crystal & symmetry & theory & result \\
\hline
UCeO$_{5}$ & C2/c & r2SCAN meta-GGA & nearest neighbours (U–O) 2.00 Å; nearest neighbours (Ce–O) 2.16 Å \\
ThRuGa2 & P21/m & r2SCAN meta-GGA & nearest neighbours (Ru–Ga) 2.63 Å; nearest neighbours (Th–Ru) 2.70 Å \\
SrNpP$_{2}$O$_{8}$ & Cmce & r2SCAN meta-GGA & nearest neighbours (P–O) 1.52 Å; nearest neighbours (Np–O) 2.21 Å; nearest neighbours (Sr–O) 2.61 Å \\
Mn$_{4}$Nd$_{8}$Ba$_{5}$O$_{21}$ & I4/m & r2SCAN+U & nearest neighbours (Mn–O) 2.05 Å; nearest neighbours (Nd–O) 2.37 Å; nearest neighbours (Ba–O) 2.65 Å \\
TiMn2Rh3 & Cmmm & r2SCAN meta-GGA & nearest neighbours (Ti–Rh) 2.59 Å; nearest neighbours (Mn–Rh) 2.64 Å \\
barium fluoride phosphate & P6$_{3}$/m & r2SCAN meta-GGA & nearest neighbours (P–O) 1.55 Å; nearest neighbours (Ba–F) 2.55 Å; nearest neighbours (Ba–O) 2.66 Å \\
Rh$_{4}$Sc$_{5}$Si$_{6}$ & Immm & r2SCAN meta-GGA & nearest neighbours (Rh–Si) 2.35 Å; nearest neighbours (Si–Si) 2.35 Å; nearest neighbours (Sc–Si) 2.70 Å \\
Bi$_{2}$Y$_{3}$Te & Immm & r2SCAN+rVV10 & nearest neighbours (Y–Bi) 3.11 Å; nearest neighbours (Y–Te) 3.12 Å \\
Zn$_{6}$Hf$_{2}$Mg & P6/mmm & r2SCAN meta-GGA & nearest neighbours (Zn–Zn) 2.47 Å; nearest neighbours (Hf–Zn) 2.92 Å; nearest neighbours (Mg–Zn) 2.93 Å \\
GaTlK$_{2}$F$_{6}$ & R$\bar{3}$ & r2SCAN meta-GGA & nearest neighbours (Ga–F) 1.90 Å; nearest neighbours (K–F) 2.63 Å; nearest neighbours (Tl–F) 2.70 Å \\
Sr3Sn2N2 & P21/m & r2SCAN+rVV10 & nearest neighbours (Sn–N) 2.10 Å; nearest neighbours (Sr–N) 2.49 Å; nearest neighbours (Sn–Sn) 2.75 Å \\
GaPd$_{7}$As$_{2}$ & I4/mmm & r2SCAN meta-GGA & nearest neighbours (Pd–As) 2.49 Å; nearest neighbours (Pd–Ga) 2.76 Å; nearest neighbours (Pd–Pd) 2.76 Å \\
K2CeSc2S6 & C2/m & r2SCAN+rVV10 & nearest neighbours (Sc–S) 2.60 Å; nearest neighbours (Ce–S) 2.71 Å; nearest neighbours (K–S) 3.13 Å \\
Hf2Pt & Fd-3m & r2SCAN meta-GGA & nearest neighbours (Hf–Pt) 2.71 Å \\
NpCoMg$_{2}$O$_{6}$ & R3 & r2SCAN+U & nearest neighbours (Mg–O) 2.03 Å; nearest neighbours (Co–O) 2.07 Å; nearest neighbours (Np–O) 2.07 Å \\
Cs3NbTe2S2 & Fmm2 & r2SCAN+rVV10 & nearest neighbours (Nb–S) 2.25 Å; nearest neighbours (Nb–Te) 2.66 Å; nearest neighbours (Cs–S) 3.44 Å \\
In$_{3}$SiF$_{7}$ & Cm & r2SCAN+rVV10 & nearest neighbours (Si–F) 1.67 Å; nearest neighbours (In–F) 2.29 Å \\
Zn$_{2}$Ag$_{3}$Mg & P4/mmm & r2SCAN meta-GGA & nearest neighbours (Ag–Zn) 2.71 Å; nearest neighbours (Mg–Ag) 2.86 Å \\
Sr4Cu & I4/m & r2SCAN meta-GGA & nearest neighbours (Sr–Cu) 3.34 Å \\
SnAuScCa & F$\bar{4}$3m & r2SCAN meta-GGA & nearest neighbours (Ca–Au) 3.11 Å; nearest neighbours (Ca–Sn) 3.11 Å; nearest neighbours (Sc–Au) 3.11 Å \\
Sn$_{2}$InCa$_{3}$ & P4/mmm & r2SCAN meta-GGA & nearest neighbours (Ca–Sn) 3.29 Å; nearest neighbours (Ca–In) 3.32 Å \\
CaZrS$_{3}$O$_{12}$ & R3c & r2SCAN meta-GGA & nearest neighbours (S–O) 1.44 Å; nearest neighbours (Zr–O) 2.07 Å; nearest neighbours (Ca–O) 2.29 Å \\
Sn(OH)Cl3·3H2O & P21/c & r2SCAN+rVV10 & nearest neighbours (O–H) 0.97 Å; nearest neighbours (Sn–O) 2.07 Å; nearest neighbours (H–Cl) 2.24 Å; nearest neighbours (Sn–Cl) 2.36 Å \\
Fe$_{4}$Ti$_{5}$Sb$_{4}$ & R3m & r2SCAN meta-GGA & nearest neighbours (Ti–Fe) 2.41 Å; nearest neighbours (Fe–Sb) 2.51 Å; nearest neighbours (Ti–Ti) 2.67 Å \\